First-principles data

Task: estimate the r²SCAN result for Al₂ZrO₅ in Cmcm.
Answer: B0 171 GPa

Task: estimate the PET-MAD-S 1.6 (machine-learned potential) result for AgCuAl₃ in P3m1.
Answer: B0 97 GPa

Task: estimate the AM05 result for NaLiSe in F-43m.
Answer: B0 28 GPa

Q: What does PET-MAD-S 1.6 (machine-learned potential) give for In₄AsPN₂ in P-42m?
A: The B0 is 88 GPa.